DFT results

With SevenNet-l3i5+D3(BJ) (machine-learned potential), we obtain for Mg3ZnO4 in Pm-3m, no. 221 a formation energy referenced to the Fm-3m phases of MgO and ZnO of -4.295 meV per atom.
With hybrid DFT (HSE06), we obtain for MgZn3O4 in Pm-3m (remark: doubtful: it includes the strain energy of another functional's geometry) a formation energy referenced to the Fm-3m phases of MgO and ZnO of -3.442 meV per atom.